Calculated properties

Task: estimate the HSE06-D3(BJ)//r2SCAN+rVV10 with a ωB97M-V cluster correction result for the reaction Cl* + H* → HCl(g) (recombinative desorption) at the two atoms of one dimer (Si-Cl and Si-H) on Cl-terminated Si(001)-(2×1) except at the reaction site (surface supercell of 2.36 nm²) (remark: not checked against measurements).
Answer: reaction energy to the separated products 3.08 eV, ΔE<sub>rxn</sub> (adsorbed products, before desorption) 2.46 eV and desorption energy of the gas-phase product 0.63 eV

Q: What does r2SCAN+rVV10//rev-vdW-DF2 give for the reaction Ti(N(CH3)2)2(Cp)* → Ti(N(CH3)2)2* + (Cp)* on N/Ti-terminated TiN(100) (remark: this method puts whole depositions too far uphill)?
A: The surface reaction energy ΔE, each adsorbate in its own cell is 0.88 eV.

Task: estimate the rev-vdW-DF2 result for the reaction CH3CH2CH2* → CH3CHCH2* + H* on Al-terminated Al3Ta(110) (remark: not checked against measurements).
Answer: surface reaction energy ΔE, each adsorbate in its own cell 0.79 eV

Task: estimate the r2SCAN+rVV10//rev-vdW-DF2 result for the reaction IrH(CO)* → IrH* + CO* on Ir(111) (remark: this method puts whole depositions too far uphill).
Answer: surface reaction energy ΔE, each adsorbate in its own cell 0.18 eV

Task: estimate the optB88-vdW//r2SCAN+rVV10 result for the reaction Ru(EtCp)2 → C14H17Ru* + H* (by C-H scission; Ru(EtCp)2 = bis(ethylcyclopentadienyl)ruthenium) at a full inhibitor layer of ethanol (bound by EtOH → C2H5O* + ½ H2; 6.7 per nm²) on clean W(110) (supercell area of 1.48 nm²) (remark: not checked against measurements).
Answer: energy change of reaction from isolated reactants to adsorbed products 1.18 eV

Task: estimate the r2SCAN+rVV10//rev-vdW-DF2 result for the reaction COOH* → COH* + O* on Ru(0001) (remark: not checked against measurements).
Answer: surface reaction energy ΔE, each adsorbate in its own cell -0.88 eV

Task: estimate the r2SCAN+rVV10//rev-vdW-DF2 result for CH<sub>3</sub>CH<sub>2</sub>CHC(ads) → CH<sub>3</sub>CHCHC(ads) + H(ads) on RhAl(110) with mixed Al/Rh termination (remark: not checked against measurements).
Answer: surface reaction energy ΔE, each adsorbate in its own cell 0.05 eV

Task: estimate the RPBE//r2SCAN+rVV10 result for the etch step *OH + *OH → *O + H2O(g) (H2O forming from OH and a neighbouring OH; once the site has reacted with 2 HBr) on pristine MgO(100) (in-plane cell area of 1.41 nm²) (remark: not checked against measurements; the initial surface may have a lower form).
Answer: reaction energy to separated products 1.24 eV and reaction energy (to the adsorbed products, before desorption) 0.52 eV